Computed values

## GaCd2CuSe4 in I-42m, #121
AFQMC on cohesion (against r²SCAN) results
auxiliary-field quantum Monte Carlo correction to the cohesive energy: 0.05 eV/atom

## MgSn(BO3)2 in R-3
AFQMC on cohesion (against r²SCAN) results
auxiliary-field quantum Monte Carlo correction to the cohesive energy: -0.03 eV/atom